Computed values

bare amorphous HfO2, (1-ethyl-1,4-cyclohexadiene)(ethylbenzene)ruthenium adsorbed, 1.19 nm² cell, gas at 10 Pa
functional: transition-state theory on optB88-vdW//r²SCAN+rVV10
remark: not checked against measurements; one patch of a glass that a learned potential made
log10(θ) at adsorption-desorption equilibrium for the intact molecule, 250 °C, reactions ignored: 0.0

clean W(110) surface, tricarbonyl(cycloheptatriene)molybdenum adsorbed on a full inhibitor layer of butanethiol (bound by BuSH → C4H9S* + ½ H2; 6.1 per nm²), 1.48 nm² cell
functional: r²SCAN+rVV10
remark: not checked against measurements; its electronic state is in doubt
adsorption energy of the intact molecule, negative when bound: -0.45 eV

a-SiO2 with an OH site density of 4.1 sites/nm², HfCl4 adsorbed on a full inhibitor layer of (dimethylamino)dimethyl(octyl)silane (bound by SiMe2(nOct)(NMe2) + H* → SiC10H23* + C2H7N; 2.8 per nm²), 1.45 nm² cell
functional: HSE06-D3(BJ)//r²SCAN+rVV10
remark: not checked against measurements; one patch of a glass that a learned potential made; the slab has a lower form
adsorption energy of the intact molecule, negative when bound: -0.78 eV

amorphous Si3N4 with 4.3×10¹⁴ cm⁻² NH2 and 4.3×10¹⁴ cm⁻² NH, reaction N-H* + Ru(tmm)(CO)3 → N-Ru(CO)3(tmm·H)* (Ru(tmm)(CO)3 = tricarbonyl(trimethylenemethane)ruthenium) at a full inhibitor layer of 1,2-ethanedithiol (bound by ethanedithiol + NH2* → C2H5S2* + NH3; 3.4 per nm²), 1.16 nm² cell
functional: HSE06-D3(BJ)//r²SCAN+rVV10
remark: not checked against measurements; its edge-sharing tetrahedra may be unusually reactive; one patch of a glass that a learned potential made; the reference layer relaxed to a lower form; the slab has a lower form
energy of the adsorbed products relative to the separated reactants: 1.40 eV

clean Cu(111) surface, reaction [C2H5O]* + HfCl4 → Cl* + [C2H5O]HfCl3 at a full inhibitor layer of ethanol (bound by EtOH → C2H5O* + ½ H2; 4.7 per nm²), 1.48 nm² cell, gas at 10 Pa
functional: transition-state theory on rev-vdW-DF2//r²SCAN+rVV10
remark: not checked against measurements; a lower path may exist; from a constrained structure, not a true saddle; the top may be a constrained point on the way into the layer; with estimated vibrations
log10 of the forward rate constant from the adsorbed state (s⁻¹) at 250 °C: 9.0

clean Ru(0001) surface, reaction Si(NCO)4 → Si(NCO)3* + NCO* at a full inhibitor layer of (dimethylamino)trimethylsilane (bound by SiMe3(NMe2) → SiC5H14N* + ½ H2; 1.9 per nm²), less one molecule per cell,, 1.57 nm² cell, gas at 10 Pa
functional: transition-state theory on r²SCAN+rVV10
remark: not checked against measurements; an unconfirmed saddle; with estimated vibrations
Arrhenius activation energy of the surface reaction starting from the adsorbed state at 250 °C: 1.56 eV
base-10 logarithm of the Arrhenius A factor for reaction from the adsorbed precursor state in s⁻¹ at 250 °C: 13.1
log10 of the forward rate constant from the adsorbed state (s⁻¹) at 250 °C: -2.0
log kb (base 10, backward reaction, s⁻¹) at 250 °C: 7.2
log10 of the forward rate per site in s⁻¹ at 250 °C, ignoring the reverse reaction: -2.0

TiN (100), bare, reaction [CH3O3S]* + MoCl5 → Cl* + [CH3O3S]MoCl4* at a full inhibitor layer of methanesulfonic acid (bound by MeSO3H → CH3SO3* + ½ H2; 5.6 per nm²), less one molecule per cell,, 1.78 nm² cell, gas at 10 Pa
functional: transition-state theory on rev-vdW-DF2//r²SCAN+rVV10
remark: not checked against measurements; each molecule is taken to wait as the bound ion; from a constrained structure, not a true saddle; the adsorbed precursor is ionized, so this holds only at about one per cell; the final products' energy is unknown; with estimated vibrations
log10 of the site-normalized net reaction rate in s⁻¹ at 250 °C, with competing channels neglected: -31.4
log10 of the site-normalized net reaction rate in s⁻¹ at 400 °C, with competing channels neglected: -24.9
log10 of the site-normalized net reaction rate in s⁻¹ at 550 °C, with competing channels neglected: -20.8

dimerized (100) face of Si0.5Ge0.5 (2×1 reconstruction, every dimer atom singly H-terminated), reaction Ge-H* + Si3H8 → Ge-SiH(SiH3)2* + H2, 1.22 nm² cell, gas at 10 Pa
functional: transition-state theory on HSE06-D3(BJ)//r²SCAN+rVV10
remark: not checked against measurements; one random arrangement of the alloy
Ea,des of the gaseous product at 250 °C (Arrhenius): 0.00 eV
log10[k_des(product) (s⁻¹)] at 250 °C: 12.2

(NH2 + H)/Si(100)-(2×1) (1 NH2 and 1 H per dimer, all NH2 on the same side of the row), reaction [C4H9S]* + HfCl4 → Cl* + [C4H9S]HfCl3 at a full inhibitor layer of butanethiol (bound by BuSH + NH2* → C4H9S* + NH3; 3.4 per nm²), 1.18 nm² cell, gas at 10 Pa
functional: transition-state theory on optB88-vdW//r²SCAN+rVV10
remark: not checked against measurements; an unconfirmed saddle; with estimated vibrations
Arrhenius activation energy of the surface reaction starting from the adsorbed state at 250 °C: 1.34 eV
log10 of the forward rate constant from the adsorbed state (s⁻¹) at 250 °C: 0.2
log kb (base 10, backward reaction, s⁻¹) at 250 °C: 7.5
decadic logarithm of the reaction probability per incident molecule at 250 °C: -7.6